Simulation summary

Compound  Symmetry  Method  Work function difference ΔΦ between the two faces of a free-standing layer [eV]
GaLuBr  P3̄m1  r2SCAN+rVV10  0.00
Si₂O₃ClF  Pmn2₁  r2SCAN+rVV10  0.00